PBE predicts that Co substituting for Pd (site 1 of 2) in Pd3Li3Al2 (space group Pmm2) (1 in 12) has an a-axis lattice constant of 4.270 Å, a unit cell dimension b of 5.594 Å, a c-axis lattice parameter of 4.764 Å, an average distance from the dopant site to its 12 nearest neighbors of 2.673 Å and a relative variation of the volume per atom of -1.016 %.

revPBE gives Y$_2$PCl$_3$ (space group P4/mmm) (remark: doubtful) an electronic density of states near the Fermi level (within about 0.4 eV) of 0.227 states/eV per atom.